Computed values

## surface reaction Mo(C6H6)2(ads) → Mo(C6H6)(ads) + C6H6(ads) on CO-covered Mo(321) (6.6 CO per nm²), in-plane cell area 1.67 nm²
harmonic transition-state theory on optB88-vdW//rev-vdW-DF2 results
remark: the same calculation in rev-vdW-DF2 missed its lab check on clean surfaces' barriers; the saddle has no imaginary mode on a rigid slab; a lower path may have been missed; may be too fast, as any rise to the separated fragments isn't counted
base-10 logarithm of the reaction probability per incident gas molecule at 300 °C, if not blocked by the layer: 0.0

## the reaction Ru(C6H6)(tmm)* → Ru(cyclo[CCHCHCHCHCH])(tmm)* + H* on Ru(0001) precovered with 10.1 H per nm², 1.59 nm² cell, tmm: trimethylenemethane
harmonic transition-state theory on optB88-vdW//rev-vdW-DF2 results
remark: the same calculation in rev-vdW-DF2 missed its lab check on clean surfaces' barriers; the barrier may be too high, as the path starts above the reactants' lowest state; the search may have missed a lower arrangement of the layer; any barrier to entering the layer is left out; may be too fast, as any rise to the separated fragments isn't counted
base-10 logarithm of the reaction probability per incident gas molecule at 300 °C, if not blocked by the layer: 0.0